Within CHGNet 0.3.0 (machine-learned potential), Pd₃Au (Cmmm) is found to have a volume of 16.0 Å^3/atom.
Within DFT-r2SCAN, Sc₂Zr₂Ag (I4/mmm) is found to have a volume of 22.1 Å^3/atom.